First-principles data

| crystal | space group | system | method | remark | result |
|---|---|---|---|---|---|
| 4-formula-unit perovskite SrTiO₃ cell containing 2 Nd in place of Sr and 1 vacant Sr site | - | most stable configuration found, fully relaxed cell, monoclinic Cm, pseudocubic a ≤ b ≤ c, monodomain, constant strain, T = 0 K | LDA | the same calculation in r2SCAN+rVV10 missed its lab check; functionals disagree over twofold along one direction; the cell is polar, so this may be a frozen ferroelectric's response; omits the quantum motion that keeps real SrTiO3 non-polar | smallest principal static dielectric constant εs,min 78.8; intermediate principal value of the static permittivity tensor 132; max. principal static k-value 158 |
| gas-phase reaction ZnMeBr → ZnBr + Me | - | - | ωB97M-V//PBE0-D3(BJ) | this method missed its lab check | bond strength as the dissociation enthalpy at T = 298 K 311.1 kJ/mol; Gibbs free energy of reaction at 298 K and 1 bar 266 kJ/mol; Gibbs free energy of reaction at 500 K and 1 bar 235 kJ/mol; Gibbs free energy of reaction at 700 K and 1 bar 204 kJ/mol |
| ZnGaInO₄ | P2/m | N(O)-Si(Ga) associate, Ga and Zn ordered in rows, charge +1, C1 symmetry, local vibrational mode: the 2nd highest of 4, shared by the defect's N and Si | r²SCAN | its lab check passed, but had no case like this | harmonic wavenumber 840 1/cm; harmonic frequency with the defect's ²⁸Si replaced by ³⁰Si 829 1/cm; harmonic frequency ω with nitrogen-15 substituted for the defect's nitrogen-14 atom 833 1/cm; harmonic vibrational frequency with ¹⁸O substituted for ¹⁶O at an O site 1.67 Å from the defect Si atom 830 1/cm |
| A-type La₂O₃ | - | point defect Ag(La) | r²SCAN | this charge state isn't settled | minimum Ag–O interatomic distance in charge state +3 1.99 angstrom; Ag displacement from the ideal lattice site, charge state +3 1.03 angstrom |
| NH₃-assisted hydrolysis of the Si–N bond in the silicon nitride cluster model Si(OH)₃-N(SiH₃)₂ in aqueous solution | - | plus 3 explicit H2O, etchant conc. 1 M, proceeding associatively | r2SCAN-D4/SMD//B3LYP-D4 | this method missed its lab check; ωB97M-V's Si-N barriers are far below those from measured etch rates | effective activation Gibbs energy at 25 °C (maximum rise above the lowest preceding minimum, reactants included) 61.0 kJ/mol; log10 k (Eyring, per bond, k in s⁻¹, 25 °C, 1 M etchant) 2.1 |
| monoclinic HfO₂ of space group P21/c doped with La (12.5% of cation sites) and Ti (6.25% of cation sites), compensated by vacancies on 3.12% of O sites | - | 0 GPa, Hf₂₆La₄Ti₂O₆₂ quasirandom supercell, single configuration | r2SCAN+rVV10 | - | effective number of nearest neighbors of O 3.2; mean bond distance of O to its bonded neighbours 2.122 angstrom |
| non-crystalline In–Ga–Zn oxide with [In]:[Ga]:[Zn] = 2:1:1 | - | hydroxyl's O at interstitial H (charge +1) | LAK on r2SCAN geometries | such values missed their lab check; a learned potential made the glass; some sites aren't minima in HSE06; some sites include a lasting rearrangement of the glass | size of the quadrupole coupling C_Q of ¹⁷O (mean over the 4 sites where it's bonded to 1 In, 1 Ga and 1 Zn) 4.29 MHz |
| Ir | Fm3̄m | freestanding 1.16 nm thick membrane with (100) surface orientation, made, number of atomic layers N = 6 | r²SCAN | this method missed its lab check on elements' work functions | WF 5.65 eV |